HSE06 predicts that monoclinic CdIn2GeSbAs3 (Cm) has a formation energy from the elements of -0.21 eV atom⁻¹.
r²SCAN+rVV10 predicts that ScAlSi (I4/mmm) (remark: doubtful: it includes the strain energy of another functional's geometry) has a formation energy from the elements of -0.61 eV atom⁻¹.